Computed values

## Mo2Co3Ni3 (P-6m2), on the lattice of Mo2Ru3Ni3
r²SCAN-L results
computed electronic band gap: 0.00 eV

## AgIn$_2$Sb (Amm2)
PBEsol results
remark: doubtful
DOS within ~0.2 eV of E$_F$: 0.300 states/eV per atom